Calculations on the (110) face of cubic burnt lime (CaO) (Fm3̄m) (stepped cleavage, 15.2 Å slab model with lateral cell dimensions of 4.79 × 6.78 Å) with DFT (r2SCAN) (remark: may be a surface state) yield an E_vac − E_HOMO of 4.32 eV.
With DFT (r2SCAN), we obtain for the (110) face of cubic barium zirconium oxide (BaZrO₃) (Pm3̄m) (cubic perovskite structure, 17.8 Å slab, relaxed in the 1×1 cell, a cut that shares one atomic plane's atoms between the two sides, with O outermost on both sides) (remark: may be a surface state) an E_vac − E_HOMO of 5.93 eV.
Calculations on the (111) surface of BeSe (F-43m) (20.9 Å slab, with a stepped cut in a cell of 7.31 × 7.31 Å at 60°) with DFT (r2SCAN) (remark: may depend on the slab's thickness; may be a surface state) yield an IP (minimum of 2 distinct values) of 5.34 eV and a depth of the highest occupied level below the vacuum level, larger of 2 distinct values of 6.21 eV.